{"compound": "the aqueous equilibrium [Ru(H2O)6]³⁺ + C6H5O⁻ ⇌ [Ru(C6H5O)(H2O)5]²⁺ + H2O", "system": "ligand, in any protonation state: phenolate", "method": "PBE0-D3(BJ)/SMD//B3LYP-D4 with no outer waters", "remark": "the same calculation in ωB97M-V/SMD missed its lab check; the method's mean absolute error on like measurements is 8.8 log units", "log₁₀ K_bind (25 °C)": 22.3}
{"compound": "CpH adsorbed on Ru/Si-terminated CsCl-type RuSi(110)", "method": "rev-vdW-DF2", "nearest surface Ru distance from adsorbate C [Å]": 2.29, "largest C-C bond length inside the adsorbate [Å]": 1.52}
{"compound": "bare W(110)", "system": "C atom (in C2H5; bonded to 2 H and C, and to 3 W of the surface) of reacted EtI (split into C2H5 (on W) and I (on W)), coverage 0.88 per nm²", "method": "PBEsol ΔSCF on r2SCAN+rVV10 geometries", "remark": "not checked against measurements; other products may be lower", "core-level C 1s binding-energy shift (relative to C bonded to 2 H, C and I in gaseous EtI, after adding the adsorbate-free surface's work function) [eV]": -1.68}
{"compound": "borosilicate glass with an atomic ratio B:Si = 4:15 (modeled as Si30B8O72)", "system": "reaction B-O + HF → B-F + H-O of one molecule with one B-O bond, at one 1.37 Å bond picked for a low transition state, with the attacked B bonded to 3 O, and the leaving O to 1 B and 1 Si at an angle of 125° to the bond, at the transition state", "method": "r2SCAN+rVV10", "remark": "the glass is a bond-switching model; the attacked bond doesn't fully break", "QTAIM charge of the attacked B center [e]": 2.44, "leaving O Bader charge [e]": -1.57, "Bader charge on the F atom of the molecule [e]": -0.77, "Bader charge q(H) of the transferred atom [e]": 0.70}
{"compound": "IGZO (ZnInGaO4)", "space_group": "R3m", "system": "interstitial gold atom", "method": "r²SCAN", "minimum Au–O interatomic distance in charge state +1 [Å]": 1.97}
{"compound": "baddeleyite (zirconium(IV) oxide)", "system": "silicon-on-zirconium substitution neighboring an oxygen self-interstitial, charge 0, at a 3-fold site of O, C1 symmetry, local vibrational mode: the highest of 2, mainly a stretch of O-O", "method": "r²SCAN", "remark": "its lab check passed, but had no case like this; the structure may be metastable in r2SCAN", "harmonic vibrational frequency [cm⁻¹]": 960, "harmonic vibrational frequency with ¹⁸O substituted for ¹⁶O at the defect O atom [cm⁻¹]": 933, "harmonic vibrational frequency with one ¹⁶O atom 1.45 Å from the defect's O replaced by ¹⁸O [cm⁻¹]": 940}
{"compound": "AbA BcB AbA BaB stacked MoS2 homostructure of 4 layers", "system": "stacking notation starts at the bottom, capitals mark anions", "method": "r2SCAN+rVV10", "remark": "not checked against measurements", "interlayer binding energy E_b per interface [meV/Å^2]": 22.12, "potential step ΔV (upper minus lower vacuum) [mV]": 0.9, "2D electric polarization along the upward surface normal [pC/m]": 0.008}
{"compound": "second transition state in the aqueous oxidation of the Si-Ge bond of Si(GeH3)F2-GeH3 (a cluster model of SiGe) by HO2⁻", "system": "3 further explicit waters, etchant at 1 mol/L, multistep oxidation; at this point: Ge-O forms, Si-Ge breaks, O-O breaks and H transfer", "method": "B3LYP-D4/C-PCM", "Si–Ge_LG distance (LG: leaving group) [Å]": 2.547, "abs(ν_imag) [cm⁻¹]": 411}
{"compound": "rutile TiO2 with 1 In for Ti and 1 V for Ti in 8 formula units", "system": "lowest arrangement found, stress-free, space group P1", "method": "r2SCAN+rVV10", "remark": "not checked against measurements", "largest deviation of O from its ideal lattice site [Å]": 0.25}
{"compound": "elemental ruthenium (Ru)", "space_group": "P6_3/mmc", "system": "randomly distributed substitutional P on Ru sites, 12.0 defects per 100 lattice sites, static lattice, directionally averaged", "method": "r2SCAN + Kubo-Greenwood on PBEsol geometries", "remark": "not checked against measurements", "ρ_0 [micro-ohm cm]": 82.7, "residual resistivity per unit defect concentration [μΩ cm per % of sites]": 6.9}
{"compound": "SrTiO3 perovskite with 2 Ta on Ti sites and 1 strontium vacancy per 8 f.u.", "system": "lowest-energy configuration found, zero stress, space group P2, pseudocubic axes with a ≤ b ≤ c", "method": "PBEsol on r2SCAN+rVV10 geometries", "remark": "not checked against measurements", "site-averaged aa component of the Sr Born effective charge tensor [e]": 2.49, "⟨Z*_bb⟩ of Sr [e]": 2.51, "Born effective charge along c averaged over all Sr ions [e]": 2.58, "site-averaged aa component of the Ta Born effective charge tensor [e]": 7.93, "⟨Z*_bb⟩ of Ta [e]": 8.26, "Born effective charge along c averaged over all Ta ions [e]": 7.95}
{"compound": "amorphous In-Ga-Zn oxide (In:Ga:Zn = 1:3:6)", "system": "H atom (neighbours Zn at 1.82 Å (which has 3 O), Ga at 1.85 Å (4 O), In at 2.05 Å (5 O); nearest O at 2.44 and 2.51 Å) at an O vacancy holding one H (charge 0; as H on metal; the missing O was bonded to 1 In, 1 Ga and 2 Zn; nearest metals Zn at 1.7 Å, Zn at 1.9 Å, Ga at 2.2 Å, In at 2.3 Å and Zn at 2.8 Å)", "method": "HSE06 on r2SCAN geometries", "remark": "a learned potential made the glass; it may ionize in a larger cell; this form is never the stable one in HSE06", "integrated s spin density within the atom's PAW sphere [electrons]": 0.026}
{"compound": "CH3CHCHC* on Si-terminated C54-TiSi2(111)", "method": "rev-vdW-DF2", "adsorbate net charge from Bader charge analysis [e]": -1.78, "work function shift on adsorption at 1 adsorbate per 1.36 nm² [eV]": -0.32, "maximum harmonic vibrational wavenumber of the adsorbate [cm⁻¹]": 3015}
{"compound": "β-trisilicon tetranitride", "system": "arsenic-on-silicon substitution, charge +1, atom: Si with 4 N at 1.72 to 1.76 Å, 2.9 Å from the defect", "method": "r2SCAN ΔSCF", "remark": "such values missed their lab check; the frozen core may make Si's shifts 10 to 20% too large", "Si 2p core-electron binding energy shift (ΔCEBE) relative to the pristine lattice [eV]": 0.63, "Si 2p initial-state CLS vs. defect-free bulk [eV]": 0.64, "core-hole screening component of the silicon 2p XPS chemical shift vs. the defect-free crystal [eV]": -0.01}
{"compound": "boron monophosphide (BP)", "space_group": "F-43m", "system": "interstitial-type Frank partial dislocation, 1/3⟨111⟩ partial dislocation, line along ⟨110⟩, fault in the (111) plane, core configuration of lowest energy found, periodic dipoles with 16 Å between cores", "method": "r²SCAN", "remark": "the same calculation in HSE06 missed its lab check; the cell has little or no gap, so it may not be converged; an electronic state is unsure; bands overlap or are partly filled", "energy of the highest occupied state above the bulk valence band maximum, taken over both cores, for a bulk band gap of 1.42 eV [eV]": 0.95, "lowest unoccupied level relative to the bulk VBM (over both cores, bulk band gap 1.42 eV) [eV]": 0.94}
{"compound": "bimolecular gas-phase exchange HfF4 + AlI3 → HfF3I + AlFI2", "method": "collision-limit rate theory on ωB97M-V//ωB97X-D3(BJ)", "remark": "not checked against measurements; no saddle was found, and the real rate may be far lower; the pair may be trapped as a complex", "log10 of an upper bound on the fraction of collisions that lead to reaction at 100 °C in the high-pressure limit": -0.1, "log10 of an upper bound on the fraction of collisions that lead to reaction at 200 °C in the high-pressure limit": -0.1, "log10 of an upper bound on the fraction of collisions that lead to reaction at 300 °C in the high-pressure limit": -0.1, "log10 of an upper bound on the fraction of collisions that lead to reaction at 400 °C in the high-pressure limit": -0.1}